Simulation summary

Formula; System; Theory; Remark; Result
isolated neutral Sb–Ta atom pair; lowest electronic state found, head-on collision, by centre-of-mass energy; scalar-relativistic MP2; "not checked against measurements; lacks spin-orbit coupling, which matters here"; "turning-point distance for a collision energy of 1 eV 1.973 Å; turning-point distance for a collision energy of 3 eV 1.906 Å; turning-point distance for a collision energy of 10 eV 1.754 Å; turning-point distance for a collision energy of 30 eV 1.532 Å; turning-point distance for a collision energy of 100 eV 1.247 Å"
isolated neutral Sr–Cd atom pair; lowest electronic state found, head-on collision, by centre-of-mass energy; scalar-relativistic PBE0; not checked against measurements; "turning-point distance for a collision energy of 1 eV 2.727 Å; turning-point distance for a collision energy of 3 eV 2.317 Å; turning-point distance for a collision energy of 10 eV 1.861 Å; turning-point distance for a collision energy of 30 eV 1.507 Å; turning-point distance for a collision energy of 100 eV 1.180 Å; turning-point distance for a collision energy of 300 eV 0.925 Å"
Mn–Mn pair (neutral atoms, isolated); lowest electronic state found, head-on collision, by centre-of-mass energy; scalar-relativistic ωB97M-V; not checked against measurements; "turning-point distance for a collision energy of 3 eV 1.864 Å; turning-point distance for a collision energy of 10 eV 1.322 Å; turning-point distance for a collision energy of 30 eV 1.109 Å; turning-point distance for a collision energy of 100 eV 0.889 Å; turning-point distance for a collision energy of 300 eV 0.692 Å; turning-point distance for a collision energy of 1000 eV 0.510 Å"
isolated neutral H–Nb atom pair; lowest electronic state found, head-on collision, by centre-of-mass energy; scalar-relativistic ωB97M-V; not checked against measurements; "turning-point distance for a collision energy of 1000 eV 0.1829 Å; turning-point distance for a collision energy of 3000 eV 0.0973 Å"